HSE12s predicts that Ni$_{6}$Si$_{4}$Ti (P$\bar{6}$m2) has an average DOS within approximately ±0.4 eV of the Fermi level of 0.358 states/eV per atom.

DFT-r2SCAN predicts that AlNi$_{2}$Rh (P4/mmm) has a mass per unit volume of 8.557 g/cc, an average nearest-neighbor distance of 2.514 Å, a cell length a of 3.555 Å, a cell parameter along the c axis of 3.797 Å and a mean bond length between the Ni site and its 12 nearest neighbours of 2.572 Å.

DD-RSH-CAM gives Mg$_{3}$NiO$_{4}$ (Pm$\bar{3}$m) (+3% strain applied along the [110] axis) a magnetization M of 0.00 μ_B/atom.

r2SCAN+D3(BJ) predicts that ordered CrS$_{1.5}$Se$_{0.5}$ (P3m1) (at 8 GPa) (remark: without LO-TO splitting) has a highest Γ-point phonon frequency of 531 cm-1.

DFT-r2SCAN predicts that Ba3FeBi2O9 (P-3m1) (+4.5% shear strain between [11-20] and [1-100]) has an average nearest-neighbor distance of 2.234 Å, a minimum distance from Fe to its nearest neighbors of 1.968 Å and a longest Fe–X distance (X = first-shell neighbor) of 2.068 Å.

DFT-HSE06 gives AlInPSb (Pmc2$_{1}$) a highest zone-center phonon frequency of the computed cell of 429.2 cm-1.

DFT-r2SCAN gives BaZnAgGe2 (I-4m2) a product of resistivity and electron mean free path along the c direction of 20.96 10⁻¹⁶ Ω m².

DFT-PBEsol gives Br$_{6}$In$_{2}$LaNa (R3) a bulk modulus of 15 GPa.

DFT-HSE06 predicts that NSnTi$_{2}$ (R$\bar{3}$m) (at the lattice parameters of Ti$_{2}$GeN) has a calculated band gap E$_{g}$ of 0.00 eV.

DFT-PBEsol predicts that MgS$_{2}$Se$_{2}$Zn$_{3}$ (Fmm2) has an E$_{f}$ of -0.87 eV/atom.

DFT-r2SCAN gives AgBr$_{2}$Li$_{4}$N (R$\bar{3}$m) a mean atomic volume of 16.3 Å^3/atom.

HSE12 gives Ni$_{2}$RhSc (P4/mmm) (remark: doubtful: it relaxed to a cell whose proportions differ from the given one's by over 8%) a magnetization M of 0.33 μ_B/atom.

PET-OMAD-S (machine-learned potential) predicts that AlB$_{3}$GaSb$_{5}$ (R3m) has an elastic stiffness coefficient c$_{44}$ of 32.17 GPa, an isotropic Poisson ratio (VRH) of 0.277, a hardness (Vickers, empirical estimate) of 5.684 GPa, a longitudinal wave velocity of the polycrystalline aggregate of 4.656 km s⁻¹, a polycrystalline shear wave velocity of 2.587 km s⁻¹ and an elastic Debye temperature θ$_{D}$ of 307.1 K.

SOGGA11 gives Li2SiS3 (Cmc21) an ε$_{∞}$ (isotropic average) of 4.209 and a zero-frequency electronic refractive index (directional average) of 2.052.

HSE06+D3(BJ) gives B$_{4}$CCl$_{6}$O (R3m) (at 3 GPa) a frequency of the lowest Γ-point optical mode (negative values denote imaginary frequencies) of 40.77 cm-1.

DFT-r2SCAN predicts that CdMg$_{2}$O$_{4}$Zn (R3m) has a calculated minimum direct band gap of 2.111 eV.

r2SCAN+D3(BJ)-ATM predicts that Cs$_{2}$InScTe$_{4}$ (C2) has a frequency of the lowest Γ-point optical mode (negative values denote imaginary frequencies) of 24.00 cm-1, an ε$_{∞}$ (isotropic average) of 4.753 and a zero-frequency electronic refractive index (directional average) of 2.180.

DFT-HSE06 gives Au$_{4}$Sc (I4/m) a mean atomic volume of 17.7 Å^3/atom.

DSH predicts that ordered Sr$_{0.75}$Ca$_{0.25}$Cl$_{2}$ (Pm$\bar{3}$m) has a calculated band gap E$_{g}$ of 8.01 eV.

PBEsol+SOC predicts that CoTi$_{5}$ (P4/mmm) has an average DOS within approximately ±0.2 eV of the Fermi level of 1.291 states/eV per atom, a max. atomic spin moment m$_{s}$ of 0.373 μ_B and a largest magnitude of the atomic orbital moment μ$_{L}$ of 0.014 μ_B.

SevenNet-0 (machine-learned potential) predicts that GeHfN$_{2}$O (I4mm) has a shear modulus (VRH average) of 38.17 GPa, a polycrystalline Young's modulus (Hill) of 104.7 GPa, an elastic stiffness coefficient c$_{11}$ of 165.1 GPa, an elastic stiffness coefficient c$_{12}$ of 128.7 GPa, an elastic stiffness coefficient c$_{13}$ of 99.49 GPa and an elastic stiffness coefficient c$_{33}$ of 243.8 GPa.

DFT-r2SCAN gives AsGa$_{2}$N$_{4}$Sb$_{3}$ (R3m) (at the lattice parameters of In$_{3}$Ga$_{2}$N$_{4}$As) a calculated band gap E$_{g}$ of 0.00 eV.

DFT-r2SCAN gives Ba$_{4}$Cl$_{3}$H$_{4}$I (I4mm) a mean atomic volume of 25.0 Å^3/atom.

rev-vdW-DF2 gives La$_{3}$Tl$_{2}$ (Immm) an average DOS within approximately ±0.4 eV of the Fermi level of 1.105 states/eV per atom.